| Crystal | Case | Method | Remark | Result |
|---|---|---|---|---|
| bare (1̄11) surface of monoclinic HfO₂ | surface Hf atom (bonded to 6 O, and to Cl of the adsorbate; 1.3 Å below the adsorbate-free surface's top heavy atom; one of 4 alike) beside reacted PCl3 (split into Cl2P (on Hf and O) and Cl (on Hf)), surface coverage 0.76 nm⁻² | HSE06 ΔSCF on r²SCAN+rVV10 geometries | its lab check passed, but had no case like this; other products may be lower; less sure for a transition metal in a compound | hafnium 4f7/2 core-electron binding energy shift (ΔCEBE) from the same level in the substrate 0.15 eV |
| low-cristobalite SiO₂ (101) facet terminated by single silanols at 4.9/nm² | N atom (in C5H15N2O3Sn; bonded to 2 C and Sn; accepting an H bond from O; one of 2 alike) of the adsorbed product of the step O-SnMe(NMe2)2* + O3 → O-Sn(NMe2)2(OOOMe)* (earlier: SnMe(NMe2)3 binds at O-H and loses NMe2 as HNMe2), surface coverage 0.61 nm⁻² | r²SCAN on r²SCAN+rVV10 geometries | the product may have lower forms | N Bader charge (ground state) -1.26 e; Bader charge on core-ionised N, counting the hole's positive charge -1.18 e; extra electrons in the adsorbate's Bader volumes with the core hole relative to the ground state (overestimate of charge transfer) 0.15 |
| diamond cubic silicon | Se–Zn complex (Se_Si–Zn_Si), charge +1, spin 1/2, about Cs symmetry, nucleus: Zn with 3 Si at 2.33 to 2.40 Å and 1 Se at 2.62 Å, part of the defect, 2.4 Å from the atom with the most spin | DD-PBE0 on HSE06 geometries | probably depends on the cell's size | integrated spin magnetization in the atom's Voronoi volume 0.094 electrons |